First-principles data

We ran DFT (r2SCAN) on an O atom (bonded to 2 In and 2 Ga; 3.44 Å from the defect) at interstitial H (charge -1; as a hydroxyl; nearest metals In at 2.6 Å, Zn at 2.6 Å, Ga at 2.7 Å, Ga at 2.8 Å and In at 3.0 Å) in InGaZnO4 (amorphous) (remark: not checked against measurements; a learned potential made the glass; metals trap two of the electrons, and in HSE06 such forms are almost never as stable as charge +1; includes a lasting rearrangement of the glass; without the cell's charged background, about 0.2 eV higher per unit of positive charge; with the core hole its sign may differ) and found that its initial-state O 1s binding-energy shift (relative to its element's mean in the defect-free film) is 0.02 eV and its initial-state O 1s binding-energy shift (relative to the same atom without the defect) is 0.05 eV.